{"formula": "wurtzite Ga0.75Sc0.25N with Al on 16.7% of the cation sites", "case": "stress-free, one quasi-random Ga28Sc12Al8N48 cell, single domain", "xc": "DFT (r2SCAN)", "remark": "not checked against measurements", "stiffness matrix element C11 [GPa]": 306, "stiffness matrix element C12 [GPa]": 140, "stiffness matrix element C13 [GPa]": 119, "stiffness matrix element C33 [GPa]": 266, "stiffness matrix element C44 [GPa]": 86}
{"formula": "wurtzite AlN with In on 4.17% of the cation sites and Gd on 4.17% of the cation sites", "case": "stress-free, one quasi-random Al44In2Gd2N48 cell, single domain", "xc": "hybrid DFT (HSE06)", "remark": "not checked against measurements", "stiffness matrix element C11 [GPa]": 368, "stiffness matrix element C12 [GPa]": 139, "stiffness matrix element C13 [GPa]": 112, "stiffness matrix element C33 [GPa]": 350, "stiffness matrix element C44 [GPa]": 110}
{"formula": "polar Pca2₁ phase of ZrO₂ with 3.12 cat.% Sc and Cl on 1.56% of anion sites", "case": "zero external stress, one Zr₃₁ScO₆₃Cl SQS supercell, one domain, index 1 for the long axis and 3 for the polar axis, pointing along P relative to fluorite", "xc": "DFT (PBEsol)", "remark": "not checked against measurements", "stiffness matrix element C11 [GPa]": 356, "stiffness matrix element C22 [GPa]": 362, "stiffness matrix element C33 [GPa]": 348, "stiffness matrix element C23 [GPa]": 120, "stiffness matrix element C13 [GPa]": 103, "stiffness matrix element C12 [GPa]": 141}
{"formula": "polar Pca2₁ phase of Hf₀.₅Zr₀.₅O₂ with 6.25 cat.% Ti", "case": "zero external stress, one Hf₁₅Zr₁₅Ti₂O₆₄ SQS supercell, one domain, index 1 for the long axis and 3 for the polar axis, pointing along P relative to fluorite", "xc": "DFT (r2SCAN)", "remark": "not checked against measurements", "stiffness matrix element C11 [GPa]": 295, "stiffness matrix element C22 [GPa]": 381, "stiffness matrix element C33 [GPa]": 377, "stiffness matrix element C23 [GPa]": 113, "stiffness matrix element C13 [GPa]": 70, "stiffness matrix element C12 [GPa]": 103}
{"formula": "Sr and Sn co-doped wurtzite AlN (8.33% and 8.33% of cation sites, respectively)", "case": "zero external stress, random alloy modelled by one Al₄₀Sr₄Sn₄N₄₈ SQS, no domain walls", "xc": "DFT (r2SCAN)", "remark": "not checked against measurements", "stiffness matrix element C11 [GPa]": 322, "stiffness matrix element C12 [GPa]": 125, "stiffness matrix element C13 [GPa]": 104, "stiffness matrix element C33 [GPa]": 314, "stiffness matrix element C44 [GPa]": 95}
{"formula": "polar Pca2₁ phase of ZrO₂ with 6.25 cat.% Ge", "case": "Zr₃₀Ge₂O₆₄ SQS (one configuration), (111) film, in-plane strain -1% biaxial, single domain, long axis labelled 1, polarization axis labelled 3 with its sense taken from the fluorite parent", "xc": "DFT (PBEsol)", "remark": "not checked against measurements", "stiffness matrix element C11 [GPa]": 324, "stiffness matrix element C22 [GPa]": 361, "stiffness matrix element C33 [GPa]": 366, "stiffness matrix element C23 [GPa]": 129, "stiffness matrix element C13 [GPa]": 108, "stiffness matrix element C12 [GPa]": 129}
{"formula": "ZnO (wurtzite, P6_3mc)", "case": "coherently strained (0001) film, +3% biaxial, one polarization domain", "xc": "DFT (PBEsol)", "remark": "not checked against measurements", "stiffness matrix element C11 [GPa]": 192, "stiffness matrix element C12 [GPa]": 106, "stiffness matrix element C13 [GPa]": 98, "stiffness matrix element C33 [GPa]": 159, "stiffness matrix element C44 [GPa]": 42}
{"formula": "polar orthorhombic (Pca21) Hf₀.₅Zr₀.₅O₂ with Y on 12.5% of the cation sites and compensating vacancies on 3.12% of the O sites", "case": "Hf₁₄Zr₁₄Y₄O₆₂ SQS (one configuration), (001) film, in-plane strain -2% biaxial, single domain, long axis labelled 1, polarization axis labelled 3 with its sense taken from the fluorite parent", "xc": "r2SCAN+rVV10", "remark": "not checked against measurements", "stiffness matrix element C11 [GPa]": 392, "stiffness matrix element C22 [GPa]": 396, "stiffness matrix element C33 [GPa]": 421, "stiffness matrix element C23 [GPa]": 154, "stiffness matrix element C13 [GPa]": 139, "stiffness matrix element C12 [GPa]": 195}
{"formula": "wurtzite Al0.75Sc0.25N with Be on 12.5% of the cation sites and compensating vacancies on 4.17% of the N sites", "case": "stress-free, one quasi-random Al30Sc12Be6N46 cell, single domain", "xc": "r2SCAN+rVV10", "remark": "not checked against measurements", "stiffness matrix element C11 [GPa]": 291, "stiffness matrix element C12 [GPa]": 133, "stiffness matrix element C13 [GPa]": 117, "stiffness matrix element C33 [GPa]": 192, "stiffness matrix element C44 [GPa]": 95}
{"formula": "layer-ordered yttrium-substituted HfO₂ in the polar oIII phase (Pca2_1, 12.5 cat.% dopant filling consecutive cation planes in turn normal to a, compensated by V_O on 3.12% of the O sublattice)", "case": "zero stress, Hf₂₈Y₄O₆₂ supercell, single domain, axis 1 ∥ long axis, axis 3 ∥ P (fluorite reference)", "xc": "hybrid DFT (HSE06)", "remark": "not checked against measurements", "stiffness matrix element C11 [GPa]": 358, "stiffness matrix element C22 [GPa]": 399, "stiffness matrix element C33 [GPa]": 395, "stiffness matrix element C23 [GPa]": 131, "stiffness matrix element C13 [GPa]": 110, "stiffness matrix element C12 [GPa]": 142}
{"formula": "polar orthorhombic (Pca21) ZrO₂ with Er on 6.25% of the cation sites and compensating vacancies on 1.56% of the O sites", "case": "Zr₃₀Er₂O₆₃ SQS (one configuration), (111) film, in-plane strain 0% biaxial, single domain, long axis labelled 1, polarization axis labelled 3 with its sense taken from the fluorite parent", "xc": "DFT (LDA)", "remark": "not checked against measurements", "stiffness matrix element C11 [GPa]": 382, "stiffness matrix element C22 [GPa]": 383, "stiffness matrix element C33 [GPa]": 374, "stiffness matrix element C23 [GPa]": 134, "stiffness matrix element C13 [GPa]": 131, "stiffness matrix element C12 [GPa]": 164}
{"formula": "Y-doped wurtzite AlN (25% of cations replaced), dopants in full columns along [0001]", "case": "no applied stress or strain, Al₃₆Y₁₂N₄₈ cell, mono-domain", "xc": "DFT (r2SCAN)", "remark": "not checked against measurements", "stiffness matrix element C11 [GPa]": 278, "stiffness matrix element C12 [GPa]": 135, "stiffness matrix element C13 [GPa]": 105, "stiffness matrix element C33 [GPa]": 284, "stiffness matrix element C44 [GPa]": 90}
{"formula": "polar orthorhombic (Pca21) Hf0.5Zr0.5O2 with Yb on 6.25% of the cation sites and compensating vacancies on 1.56% of the O sites", "case": "stress-free, one quasi-random Hf15Zr15Yb2O63 cell, single domain, axis 1 the long one and 3 along the polarization as counted from fluorite", "xc": "DFT (PBEsol)", "remark": "not checked against measurements", "stiffness matrix element C11 [GPa]": 363, "stiffness matrix element C22 [GPa]": 374, "stiffness matrix element C33 [GPa]": 370, "stiffness matrix element C23 [GPa]": 127, "stiffness matrix element C13 [GPa]": 117, "stiffness matrix element C12 [GPa]": 148}
{"formula": "polar Pca2₁ phase of Hf₀.₅Zr₀.₅O₂ with 6.25 cat.% Ge", "case": "zero external stress, one Hf₁₅Zr₁₅Ge₂O₆₄ SQS supercell, one domain, index 1 for the long axis and 3 for the polar axis, pointing along P relative to fluorite", "xc": "DFT (PBEsol)", "remark": "not checked against measurements", "stiffness matrix element C11 [GPa]": 308, "stiffness matrix element C22 [GPa]": 371, "stiffness matrix element C33 [GPa]": 375, "stiffness matrix element C23 [GPa]": 130, "stiffness matrix element C13 [GPa]": 97, "stiffness matrix element C12 [GPa]": 121}
{"formula": "polar orthorhombic (Pca21) ZrO2", "case": "(101) film at -3% biaxial strain, single domain, axis 1 the long one and 3 along the polarization as counted from fluorite", "xc": "r2SCAN+rVV10", "remark": "not checked against measurements", "stiffness matrix element C11 [GPa]": 434, "stiffness matrix element C22 [GPa]": 361, "stiffness matrix element C33 [GPa]": 368, "stiffness matrix element C23 [GPa]": 129, "stiffness matrix element C13 [GPa]": 134, "stiffness matrix element C12 [GPa]": 193}
{"formula": "polar orthorhombic (Pca21) ZrO2 with Ga on 6.25% of the cation sites and compensating vacancies on 1.56% of the O sites", "case": "(001) film at -1% biaxial strain, one quasi-random Zr30Ga2O63 cell, single domain, axis 1 the long one and 3 along the polarization as counted from fluorite", "xc": "DFT (r2SCAN)", "remark": "not checked against measurements", "stiffness matrix element C11 [GPa]": 342, "stiffness matrix element C22 [GPa]": 388, "stiffness matrix element C33 [GPa]": 402, "stiffness matrix element C23 [GPa]": 138, "stiffness matrix element C13 [GPa]": 104, "stiffness matrix element C12 [GPa]": 147}